Calculated properties

Crystal  Symmetry  Case  Method  Result
Cd2ZnTe3  Imm2  -  r²SCAN+rVV10  heat of formation -0.52 eV atom⁻¹
tetragonal SnVO4  No. 109  -  HSE  net magnetic moment μ 0.00 Bohr magnetons per atom
danburite (CaSi2B2O8)  -  chlorine interstitial defect (Cl_i)  the study of a defect (r²SCAN, against HSE06's band edges)  defect formation energy (DFE) with EF at the center of the band gap, under defect-favoring growth conditions 3.40 eV; ΔEf of the interstitial (EF at mid-gap, μ of the pure element) 2.20 eV
rhombohedral As2Te2S  No. 166  start: HSE06  GW (G0W0@HSE06)  computed electronic band gap 0.98 eV
triclinic NiIn18Mo2O36  No. 1  -  r²SCANh  heat of formation -1.72 eV atom⁻¹
C14 Laves phase ZrTc2  -  (21-30) facet  r²SCAN  WF 3.95 eV
triclinic Be8Sn7SiAs12P4  No. 1  (-121) facet  r²SCAN  surface energy per unit area 0.91 J m-2
tetragonal KPd2P4  No. 139  -  r²SCAN  incompressibility 91 GPa